Calculated properties

1. PdTe in R-3m: rVV10 electronic DOS in a window of about ±0.4 eV centered on the Fermi energy 0.564 states/eV per atom
2. trigonal C1 Hf1 W1 in P31m, neutral W self-interstitial, 27-atom supercell: DFT-r2SCAN electronic DOS in a window of about ±0.4 eV centered on the Fermi energy 0.415 states/eV per atom
3. tetragonal Ca3 In12 Y1 in P4/mmm, neutral In-site vacancy (site 2 of 5), 32-atom supercell: DFT-HSE06 electronic DOS in a window of about ±0.4 eV centered on the Fermi energy 0.400 states/eV per atom
4. orthorhombic P3 Pd3 Sr2 in Immm, Ba substituting for Sr (next to 6 P and 8 Pd), substituted fraction x = 1/8: r2SCAN+D3(BJ) electronic DOS in a window of about ±0.4 eV centered on the Fermi energy 0.346 states/eV per atom
5. D03 triiron aluminide: DFT (LDA) electronic DOS in a window of about ±0.4 eV centered on the Fermi energy 1.145 states/eV per atom, spin polarization near the Fermi level -20.90 %, max. atomic spin moment ms 2.313 Bohr magnetons [experimental value: ordered moment 1.46 μB (for Fe, Fe II site, average)]
6. rhombohedral AgInSe2 (silver indium selenide) in R-3m, Cd substituting for In, substituted fraction x = 1/7: AM05 electronic DOS in a window of about ±0.4 eV centered on the Fermi energy 0.387 states/eV per atom
7. monoclinic Ag4 Ge2 La3 Sn2 in C2/m, In substituting for Sn, substituted fraction x = 1/6: DFT-HSE06 electronic DOS in a window of about ±0.4 eV centered on the Fermi energy 0.261 states/eV per atom
8. NbWMo2Te8 in P-6m2, S substituting for Te (site 1 of 4), 1 in 32: DFT-HSE06 (remark: doubtful: the cells may differ in a second way, such as a distortion that only some of them made, so their differences needn't come from the stated change) electronic DOS in a window of about ±0.4 eV centered on the Fermi energy 0.246 states/eV per atom
9. Nb2W2S7Se in P1, I substituting for S (site 6 of 7), 1 in 28: r2SCAN+D3(BJ) electronic DOS in a window of about ±0.4 eV centered on the Fermi energy 0.419 states/eV per atom
10. tetragonal Hf2Si (dihafnium silicide) in I4/mcm, Y substituting for Hf, substituted fraction x = 1/16: WC electronic DOS in a window of about ±0.4 eV centered on the Fermi energy 0.561 states/eV per atom
11. orthorhombic Ir1 Si1 Ta1 in Pnma, Pb substituting for Ta, substituted fraction x = 1/8: optB88-vdW electronic DOS in a window of about ±0.4 eV centered on the Fermi energy 0.413 states/eV per atom
12. monoclinic Pt1 Sc6 Se5 in C2/m: EV93 electronic DOS in a window of about ±0.4 eV centered on the Fermi energy 0.466 states/eV per atom
13. orthorhombic Ag1 Ga2 La1 in Cmcm: DFT-r2SCAN electronic DOS in a window of about ±0.4 eV centered on the Fermi energy 0.385 states/eV per atom, G_Hill 39.99 GPa, E_VRH 100.9 GPa, Poisson's ratio (Hill) 0.262, longitudinal sound speed in the polycrystalline material 4.070 km s⁻¹, aggregate shear-wave velocity VS 2.311 km s⁻¹
14. Nb5Te4 in I4/m: DFT-HSE06 electronic DOS in a window of about ±0.4 eV centered on the Fermi energy 0.438 states/eV per atom
15. orthorhombic Sb4 Sc3 Y1 in Cmmm, Zr substituting for Sc (site 1 of 2), substituted fraction x = 1/12: N12 electronic DOS in a window of about ±0.4 eV centered on the Fermi energy 0.258 states/eV per atom
16. orthorhombic Mg1 Ni6 Ti5 in Immm: TM electronic DOS in a window of about ±0.4 eV centered on the Fermi energy 1.029 states/eV per atom
17. cubic Ge6 Ni7 Zr4 in Im-3m, neutral Zr-site vacancy, 34-atom supercell: r2SCAN+rVV10 electronic DOS in a window of about ±0.4 eV centered on the Fermi energy 0.678 states/eV per atom
18. Hf4ZrSe6Te4 in P3m1: HSE06+D3(BJ) (remark: doubtful: the average over energy may be far from the value at the Fermi level itself, and can even change the other way) electronic DOS in a window of about ±0.4 eV centered on the Fermi energy 0.102 states/eV per atom
19. Sn5Ge9 in Imm2, Si substituting for Ge (site 7 of 9), 1 in 18: DFT-r2SCAN electronic DOS in a window of about ±0.4 eV centered on the Fermi energy 0.069 states/eV per atom
20. orthorhombic Au1 Ca4 Ga3 in Pmm2: DFT-HSE06 electronic DOS in a window of about ±0.4 eV centered on the Fermi energy 0.520 states/eV per atom
21. trigonal Mg2Ge (magnesium germanide) in P31m, neutral H interstitial, 27-atom supercell: DFT-HSE06 electronic DOS in a window of about ±0.4 eV centered on the Fermi energy 0.148 states/eV per atom
22. cubic Ag5 Ca1 in F-43m, neutral Ca-site vacancy, 24-atom supercell: DFT-PBEsol (remark: doubtful) electronic DOS in a window of about ±0.4 eV centered on the Fermi energy 0.304 states/eV per atom
23. tetragonal Ga5 O8 Zn1 in I-4m2, neutral O-site vacancy (next to 4 Ga), 28-atom supercell: DFT-PBEsol (remark: doubtful: it relaxed to a cell whose proportions differ from the given one's by over 8%) electronic DOS in a window of about ±0.4 eV centered on the Fermi energy 0.064 states/eV per atom
24. orthorhombic Ag1 Au2 Sr5 in Fmmm, In substituting for Au (site 2 of 2), substituted fraction x = 1/8: HSE03 electronic DOS in a window of about ±0.4 eV centered on the Fermi energy 0.628 states/eV per atom